Compound & Space group & Case & Method & Bader charge of Bi (at the transition state) [e] & Magnetic moment of Bi (at the transition state) [μB] & Relaxation volume (at the transition state) [Å³] & Shortest Bi-Ti distance (at the transition state) [Å] & Shortest Bi-C distance (at the transition state) [Å] \\
\hline
TiC & Fm3̄m, #225 & bismuth diffusing by the vacancy mechanism, on C's site, paired with a vacancy of C & r²SCAN & -0.64 & 0 & 29.2 & 2.44 & 3.02 \\